{"compound": "Ge11Si", "space_group": "P1", "system": "neutral Si on the Ge site (SiGe) (site 11 of 11), supercell of 24 atoms, under silicon-rich conditions", "method": "PET-OMat-S (machine-learned potential)", "formation energy [eV]": 0.07}
{"compound": "In8PAs7", "space_group": "I-42m", "system": "neutral P-on-As antisite (site 2 of 3), 32-atom cell, from the pure elements", "method": "GGA-PBE", "remark": "doubtful: it includes the strain energy of another functional's geometry", "formation energy [eV]": -0.08}
{"compound": "Li2VO2", "space_group": "C2/m", "system": "neutral Li vacancy (Vac_Li), supercell size: 30 atoms, reference: pure elements", "method": "GGA-PBEsol", "remark": "doubtful: the cells may differ in a second way, such as a distortion that only some of them made, so their differences needn't come from the stated change", "formation energy [eV]": -0.56}
{"compound": "Na6PBi", "space_group": "P-6m2", "system": "neutral Na vacancy (11-fold site), 24-atom cell, from the pure elements", "method": "PBE+D3(BJ)", "remark": "doubtful: it includes the strain energy of another functional's geometry", "formation energy [eV]": 1.17}
{"compound": "Sr2TiNbO6", "space_group": "P4/mmm", "system": "neutral O vacancy (VO) (next to 2 Nb), supercell size: 30 atoms, reference: pure elements", "method": "DFT-LDA", "formation energy [eV]": 6.71}
{"compound": "BC2N", "space_group": "Pmm2", "system": "neutral B on the C site (BC) (next to 2 C and 2 N), supercell size: 32 atoms, reference: pure elements", "method": "PET-OMat-S (machine-learned potential)", "formation energy [eV]": -1.01}
{"compound": "ScAlN2", "space_group": "R-3m", "system": "neutral N vacancy (next to 6 Sc), 32-atom cell, from the pure elements", "method": "r2SCAN meta-GGA", "formation energy [eV]": 4.72}
{"compound": "KAlMo2O8", "space_group": "P-3m1", "system": "neutral Mo self-interstitial (Mo_i), supercell size: 36 atoms, reference: pure elements", "method": "GGA-PBE", "formation energy [eV]": 4.59}
{"compound": "Cs3Rb3Cl3IBr2", "space_group": "Cmm2", "system": "neutral Rb self-interstitial (Rb_i), supercell size: 36 atoms, reference: pure elements", "method": "RPBE", "remark": "doubtful: it includes the strain energy of another functional's geometry", "formation energy [eV]": 4.60}
{"compound": "GaAlO3", "space_group": "R3c", "system": "neutral Al on the Ga site (AlGa), supercell size: 40 atoms, reference: pure elements", "method": "SevenNet-0+D3(BJ) (machine-learned potential)", "formation energy [eV]": -2.94}
{"compound": "dolomite-type BaB2TiO6", "system": "neutral O vacancy (VO), supercell size: 30 atoms, reference: pure elements", "method": "r2SCAN meta-GGA", "formation energy [eV]": 6.20}
{"compound": "WO3", "space_group": "Pm-3m", "system": "neutral O vacancy, 32-atom cell, O-rich", "method": "GGA-PBEsol", "remark": "doubtful: it includes the strain energy of another functional's geometry", "formation energy [eV]": 3.33}
{"compound": "NaCl", "system": "neutral Cl vacancy (VCl), supercell of 32 atoms, under sodium-rich conditions", "method": "DFT-LDA", "remark": "doubtful: it includes the strain energy of another functional's geometry", "formation energy [eV]": 0.86}
{"compound": "baddeleyite-type HfO2", "system": "neutral O vacancy (VO) (4-fold site), supercell of 24 atoms, under oxygen-rich conditions", "method": "MACE-MPA-0+D3(BJ) (machine-learned potential)", "formation energy [eV]": 6.75}
{"compound": "FeB-type HfSi", "space_group": "Pnma", "system": "neutral Hf vacancy, 32-atom cell, Hf-rich", "method": "SevenNet-l3i5 (machine-learned potential)", "formation energy [eV]": 3.47}
{"compound": "ordered W0.5Mo0.5O2", "space_group": "P-6m2", "system": "neutral F interstitial defect (F_i), supercell size: 24 atoms, reference: pure elements", "method": "rev-vdW-DF2", "remark": "doubtful: it includes the strain energy of another functional's geometry", "formation energy [eV]": 1.30}